C54 TiSi2 in Fddd, -2% biaxial strain in the (001) plane; WC; density of states within about 0.2 eV of the Fermi level 0.353 states/eV per atom
CoNiSi2 in #26; PBEsol; density of states within about 0.2 eV of the Fermi level 0.349 states/eV per atom
MoReS2Se2 in #187, +0.5% equibiaxial strain in (0001); LDA; density of states within about 0.2 eV of the Fermi level 0.505 states/eV per atom
WTiS2Se2 in #156; SCAN (remark: doubtful); density of states within about 0.2 eV of the Fermi level 0.138 states/eV per atom